amorphous In-Ga oxide (In:Ga = 1:2), In atom (bonded to 5 O at 2.04 to 2.25 Å), defect-free, quenched sample 6 | r2SCAN with semicore states (remark: such values missed their lab check, which had only other elements; a learned potential made the glass) | ¹¹⁵In NQCC (C_Q): -250 MHz
amorphous oxide with a metal composition of In:Ga:Zn = 5:1:6, Zn atom (bonded to 4 O; 2.30 Å from the defect) at an O vacancy with one H 3.3 Å away (charge -1; as H on metal; the missing O was bonded to 2 In and 2 Zn; the metals nearest to the vacant site are In at 1.6 Å, Zn at 1.8 Å, Zn at 2.0 Å, Zn at 2.3 Å and Zn at 3.6 Å) | LAK on r2SCAN geometries (remark: such values missed their lab check; a learned potential made the glass; it may ionize in a larger cell; metals trap two of the electrons, and in HSE06 such forms are almost never as stable as charge +1; the sign means little, as η is near 1) | ⁶⁷Zn quadrupolar coupling constant C_Q: 26.4 MHz
amorphous In-Ga-Zn oxide (In:Ga:Zn = 4:1:1), In atom (bonded to 6 O and 1 H; to 6 O without the defect; 2.35 Å from the defect) at interstitial H (charge -1; as H on metal; nearest metals Zn at 1.6 Å, In at 2.4 Å, Ga at 2.9 Å, In at 3.0 Å and In at 3.0 Å) | HSE06 on r2SCAN geometries (remark: such values missed their lab check, which had only other elements; a learned potential made the glass; usually not the lowest form at this charge) | ¹¹⁵In NQCC (C_Q): 271 MHz
near-interface V_Ga-2H complex at Al2O3 on GaN(0001), Al2O3/GaN interface 1, gallium-polar (0001) orientation of the GaN, 0.8 Å into the GaN | HSE (remark: one site in one model; the defect moves or rebonds away from this site; includes a wider rearrangement of the stack; a broken-symmetry spin state; not checked against measurements) | binding energy of 2 H relative to free atoms (positive = bound), in charge state +1 before and after: 8.00 eV
H-covered Si(111), reaction GeH3SiH3(g) + H* → GeH3* + SiH4(g) (exchange with a surface group; the molecule's Ge atom gives one of its own H atoms to the leaving group, and takes the surface's) at a surface Si atom, 1.15 nm² cell | RPBE//r2SCAN+rVV10 (remark: not checked against measurements) | adsorption energy E_ads of the reactant (negative = exothermic): 0.12 eV | energy of reaction ΔE_r (reactants and products both separated): -0.05 eV | E(adsorbed products before desorption) − E(separated reactants): 0.04 eV | ΔE_des (gaseous product): -0.09 eV
alpha-Al2O3 (space group R-3c, #167), F-Ca pair (F_{O}–Ca_{Al}), lowest-energy configuration for each charge state | DD-r2SCAN (remark: not checked against measurements) | defect relaxation volume for q = 0: 12.4 Å3 | slope of the defect formation energy versus biaxial strain in the (001) plane (tensile positive) for charge state 0: -408 meV/% | minimum ∂E_form/∂ε over orientations, uniaxial tension along [100] with lateral relaxation, charge state 0: -162 meV/% | dE_f/dε for uniaxial stress ∥ [100] (ε > 0 in tension, q = 0, max. over orientations): -118 meV/%
tetragonal HfSiO4 (space group I41/amd, #141), H-vacancy pair (H_{i}–V_{O}), charge -1, atom: Si with 3 O at 1.68 to 1.71 Å, 1.4 Å from the defect | r2SCAN ΔSCF (remark: such values missed their lab check; the frozen core may make Si's shifts 10 to 20% too large) | ΔBE(Si 2p) vs. defect-free bulk: -1.88 eV | initial-state term of ΔE_B(Si 2p) (defective minus perfect crystal): -1.10 eV | screening contribution to the Si 2p binding-energy shift with respect to the pristine crystal: -0.78 eV
adsorbate-free GaAs(110), reaction SbH3(g) → SbH2* + H* (dissociative adsorption; SbH2 goes to the Ga atom and H to the As atom) at two bonded surface atoms (bare Ga and bare As), in-plane supercell area 1.35 nm² | r2SCAN+rVV10 | formed Sb-Ga bond length in the final state (FS): 2.64 Å | formed H-As bond length in the final state (FS): 1.55 Å
amorphous oxide with a metal composition of In:Ga:Zn = 1:4:1, H atom (neighbours In at 1.83 Å (which has 5 O); nearest O at 2.69 and 2.75 Å) at an O vacancy holding one H (charge 0; as H on metal; the missing O was bonded to 1 In, 1 Ga and 1 Zn; nearest metals Zn at 2.3 Å, Ga at 2.4 Å, In at 2.6 Å, Ga at 2.9 Å and Zn at 3.1 Å) | HSE06 on r2SCAN geometries (remark: not checked against measurements; a learned potential made the glass; this form is never the stable one in HSE06) | ¹H isotropic hyperfine coupling constant: 10 MHz | principal ¹H hyperfine coupling constant of least magnitude: 8.4 MHz | ¹H hyperfine interaction along the principal axis of second-strongest coupling: 8.6 MHz | A_max(¹H) (hyperfine principal value of largest magnitude): 12.9 MHz
the reaction CHC* → C2* + H* on Ir(100) | rev-vdW-DF2 | C–H distance in the transition state, breaking bond: 1.58 Å | ν‡ (magnitude of the imaginary frequency, fixed slab): 873 cm^-1 | net Bader charge of the adsorbate at the transition state: -0.54 e | E_ZPE(TS) − E_ZPE(IS): -0.13 eV
ZB Al0.67Sc0.33N containing 2.08% zinc and 2.08% titanium (cation basis), 0 GPa, Al30Sc16TiZnN48 quasirandom supercell, single configuration | r2SCAN+rVV10 (remark: not checked against measurements) | a-axis length: 4.540 Å
amorphous InGaZn4O7 with an amorphous Al2O3 overlayer, O atom (bonded to 1 Al at 1.91 Å, 1 Zn at 2.05 Å and 2 In at 2.17 to 2.28 Å; 2.5 Å from the defect's centre; 0.5 Å into the amorphous InGaZn4O7 from the interface) at interstitial O (charge -2; 0.6 Å into the amorphous Al2O3 from the interface) in a stack | HSE06 ΔSCF (remark: atoms' shifts narrowly missed their lab check; one small model of the interface; includes a wider rearrangement of the stack) | O 1s chemical shift from the average binding energy in the bulk-like region of the amorphous InGaZn4O7 in the absence of the defect: -0.43 eV
beta-Ga2O3 (space group C2/m), Be on Ga's site next to F on O's site, in its lowest form at each charge | HSE (remark: the supercell may bias an open shell's anisotropy; not checked against measurements) | formation energy relative to the unstrained crystal at -1.5% hydrostatic volume strain, charge +1, Fermi energy at the valence band edge: -81 meV | formation energy relative to the unstrained crystal at +1.5% hydrostatic volume strain, charge +1, Fermi energy at the valence band edge: 73 meV | formation energy at -2% (001) biaxial strain relative to the unstrained crystal, charge state +1, Fermi level at the valence band maximum: -96 meV | formation energy at +2% (001) biaxial strain relative to the unstrained crystal, charge state +1, Fermi level at the valence band maximum: 139 meV | formation energy change ΔE_form at the VBM for defect charge +1 (uniaxial stress ∥ [100], -1% strain): 7 meV | formation energy change ΔE_form at the VBM for defect charge +1 (uniaxial stress ∥ [100], +1% strain): -10 meV
t-PbZr0.5Ti0.5O3(001) (space group P4mm) between Ni-terminated NiAl(001) electrodes in short circuit, 17 cation planes thick, ending in PbO, ordered alloy, CsCl-type NiAl strained to fit the film, abrupt single-domain model | LDA on r2SCAN+rVV10 geometries (remark: the same calculation in r2SCAN+rVV10 missed its lab check; includes any change in the interface's bonding) | electron barrier with polarization pointing away from the electrode minus that with it pointing toward the electrode: 0.70 eV
zinc-blende SiGe (space group F-43m, #216), interstitial Mn (Mn_{i}), an ordered alloy, charge 0, spin 3/2, about C3v symmetry, nucleus: Si with 4 Ge at 2.40 Å, 4.59 Å from the atom with the most spin, mean of 6 alike | r2SCAN on HSE06 geometries (remark: the ground state is unsure) | net spin within the atom's Voronoi cell: -0.002 electrons
amorphous In-Zn-O with In:Zn = 1:2, O atom (bonded to 1 In and 3 Zn; 2.49 Å from the defect) at interstitial H (charge -1; as a hydroxyl; nearest metals Zn at 2.4 Å, Zn at 2.4 Å, Zn at 2.4 Å, Zn at 2.4 Å and In at 2.5 Å) | r²SCAN (remark: such values missed their lab check; a learned potential made the glass; it may ionize in a larger cell; metals trap two of the electrons, and in HSE06 such forms are almost never as stable as charge +1) | C_Q (e²qQ/h) of ¹⁷O: -2.05 MHz | η (EFG): 0.77
cubic intermetallic PtAl2 (space group Fm-3m, #225), boron trapped by the platinum vacancy, B adjacent to 8 Al | PBEsol on rescaled r2SCAN geometries (remark: not checked against measurements; the lowest interstitial has a host atom off its site, which may take a high barrier to reach; in the undisturbed crystal it would dissolve less, bind to vacancies much more strongly and perhaps move faster) | vacancy trapping energy of interstitial boron neglecting zero-point energy (positive when trapping is favorable): 2.24 eV | B–vacancy binding energy (relative to interstitial B, positive for attraction, with r2SCAN ZPE correction): 2.24 eV
near-interface V_P, fully strained (pseudomorphic) In0.5Ga0.5As on InP(001), 2.3 Å deep in InP, measured from interface 1 | TASK (remark: one site in one model; a metastable level in HSE06; the same calculation in HSE06 missed its lab check) | Fermi level position above the In0.5Ga0.5As VBM where the stable charge state changes between +1 and 0: 0.54 eV | Fermi level position above the In0.5Ga0.5As VBM where the stable charge state changes between 0 and -1: 0.38 eV
amorphous In3GaZn2O8 with an amorphous Al2O3 overlayer, O atom (bonded to 3 Al at 1.76 to 1.79 Å; 1.4 Å into the amorphous Al2O3 from the interface) in a stack | PBEsol ΔSCF on HSE06 geometries (remark: atoms' shifts narrowly missed their lab check; one small model of the interface) | ΔBE(O 1s) vs. the amorphous Al2O3 interior mean: 0.62 eV | initial-state ΔBE(O 1s) vs. mean line in the a-Al2O3 interior: 0.53 eV | final-state contribution to the O 1s core-level shift relative to the mean line inside the amorphous Al2O3: 0.09 eV
hydroxylated monoclinic HfO2(-111), with 2.3 terminal OH and 2.3 bridging OH per nm², surface Hf atom (bonded to 6 O, and to Si of the adsorbate; 1.5 Å below the adsorbate-free surface's top heavy atom) beside intact adsorbed SiH2, coverage 0.76 per nm² | PBEsol ΔSCF on r2SCAN+rVV10 geometries (remark: its lab check passed, but had no case like this; less sure for a transition metal in a compound) | Hf 4f7/2 CLS relative to the substrate component: -0.33 eV
AlCl3* → AlCl2* + Cl* on the Al-terminated NiAl(100) surface | optB88-vdW//rev-vdW-DF2 (remark: the same calculation in rev-vdW-DF2 missed its lab check) | activation energy from the adsorbed reactant: 0.26 eV | apparent activation energy relative to the gas-phase reactant: -2.55 eV
α-cristobalite SiO2(101) with 4.9 single silanols per nm², band of the C-O stretch of CO bonded to Ru (the higher in wavenumber of 2 such; one mode per cell) at the reacting site before the step O-Ru(C5H5)(CO)2* + H2O → O-Ru(OH)(CO)2* + CpH (earlier: RuCpEt(CO)2 binds at O-H and loses Et as C2H6), 1.6 nm² cell | r2SCAN+rVV10 | mean bond distance of the stretching bonds: 1.148 Å | Cartesian force constant of the bonded pair projected onto the bond axis: 102.3 eV/Å²
O vacancy in the near-interface region of amorphous Al2O3 on a single WSe2 layer, within a-Al2O3, 2.1 Å beyond interface 2, first shell of 3 Al | r2SCAN+rVV10 (remark: one site in one model; not converged with the cell's size; a lower structure may be missing; the same calculation in HSE06 missed its lab check) | effective electron correlation energy, U_eff, of the defect in charge state +1: -0.79 eV
borosilicate glass with four B to 15 Si (modelled as Si30B8O72), reaction B-O + H2 → B-H + H-O of one molecule with one B-O bond, at one 1.37 Å bond picked as typical, with the attacked B bonded to 3 O, and the leaving O to 1 B and 1 Si at an angle of 118° to the bond | transition-state theory on r2SCAN+rVV10 (remark: not checked against measurements; the glass is a bond-switching model; the attacked bond doesn't fully break; no tunnelling or back reaction) | log10 of the frequency factor in s⁻¹ at 25 °C, zero-point term included: 12.1 | log10 of the rate constant in s⁻¹ from the pre-reaction complex at 400 °C: 0.6 | log10 per-bond rate (s⁻¹, equilibrated with 1 bar of gas, 400 °C): -9.7 | log10 of the frequency factor in s⁻¹ at 400 °C, zero-point term included: 12.1 | log10 of the rate constant in s⁻¹ from the pre-reaction complex at 900 °C: 5.3 | log10 per-bond rate (s⁻¹, equilibrated with 1 bar of gas, 900 °C): -2.8
bimolecular gas-phase exchange Ta(CH3O)5 + AlCl3 → Ta(CH3O)4Cl + Al(CH3O)Cl2 | PBE0-D3(BJ)//ωB97X-D3(BJ) (remark: not checked against measurements) | ΔH_rxn at 298 K: -16.9 kJ mol⁻¹
c-BN, Ni diffusing interstitially, path: the lowest for long-range travel, charge 0 | r²SCAN (remark: not checked against measurements) | lowest principal value of the elastic dipole difference, saddle point minus orientation-averaged ground state (positive = expansive): -15.4 eV | intermediate principal value of the saddle-point elastic dipole tensor relative to the orientation-averaged ground state (positive = expansive): -6.2 eV | largest eigenvalue of ΔP_ij = P_ij(saddle) − ⟨P_ij(ground state)⟩ averaged over orientations (positive for lattice expansion): 20.5 eV
HfO2/SiO2 on Si0.5Ge0.5(001) strained to Si, O atom (bonded to 2 Si at 1.61 to 1.65 Å with an angle of 148°; 2.2 Å from the defect's centre; 1.1 Å into the amorphous SiO2 from the Si0.5Ge0.5/SiO2 interface at the channel's upper face) at an O vacancy (charge 0; 0.1 Å into the amorphous SiO2 from the Si0.5Ge0.5/SiO2 interface at the channel's upper face) in a stack | HSE (remark: one small model of the interface; the alloy is an ordered stand-in) | ground-state O partial charge from intrinsic atomic orbitals: -0.90 e
hydroxylated wurtzite ZnO(0001) with a bridging OH density of 5.6 × 10¹⁴ cm⁻², surface Zn atom (bonded to 3 O, and to C of the adsorbate; 1.1 Å below the adsorbate-free surface's top heavy atom) beside intact adsorbed CO, θ = 0.92 nm⁻² | PBEsol ΔSCF on r2SCAN+rVV10 geometries (remark: the slab has an unscreened polarization field; the slab's own field lowers the top's lines by roughly 0.2 eV against the substrate's; its calibration, in a metal, may not carry over; a bond of the surface opens) | Zn 2p3/2 BE (vs. E_vac of the adsorbate-free surface, one-point calibration to experiment): 1024.23 eV
gallium nitride (GaN), F-Sn pair (F_{i}–Sn_{Ga}), charge +1, spin 1/2, about C1 symmetry, nucleus: N with 4 Ga at 1.93 to 1.96 Å, 2.74 Å from the atom with the most spin | HSE | ¹⁴N isotropic hyperfine coupling constant: 13.9 MHz | dipolar hyperfine coupling T of ¹⁴N (A∥ = A_iso + 2T): 4.31 MHz | e²Qq/h (¹⁴N): 0.22 MHz | quadrupole asymmetry parameter: 0.10 | net spin within the atom's Voronoi cell: 0.079 electrons | PAW-sphere s spin population of the atom: 0.006 electrons
gaseous Et2O, name: diethyl ether | G0W0@ωB97X-D3(BJ)//ωB97X-D3(BJ) | binding energy of occupied level 7, counted from the highest, with levels of like energy grouped: 15.0 eV | binding energy of occupied level 8, counted from the highest, with levels of like energy grouped: 15.5 eV | binding energy of occupied level 9, counted from the highest, with levels of like energy grouped: 16.8 eV | binding energy of occupied level 10, counted from the highest, with levels of like energy grouped: 16.8 eV
AlSb (space group F-43m) doped with Ge to 1.1×10²¹ cm⁻³ (6.25% substitution of Al), ordered neutral dopants, r2SCAN+rVV10 lattice parameters of the pristine host, spin-orbit coupling neglected | TASK on r2SCAN geometries (remark: not checked against measurements) | Ge contribution to the conduction band minimum: 6.9 % | conduction-band-edge spin splitting ΔE_c (minority − majority): 0.060 eV
clean Pt(111) surface, surface Pt atom (bonded to 9 Pt, and to Ta of the adsorbate; 0.1 Å above the adsorbate-free surface's top heavy atom; one of 2 alike) beside the adsorbed product of the step TaCl5 → TaCl4* + Cl*, θ = 0.94 nm⁻² | RPBE ΔSCF on r2SCAN+rVV10 geometries (remark: its lab check passed, but had no case like this; the program warned about the relaxation's electronic state; the product may have lower forms) | BE(Pt 4f7/2) relative to the Fermi edge with single-line experimental calibration: 71.20 eV | Pt 4f7/2 CLS relative to the substrate component: 0.14 eV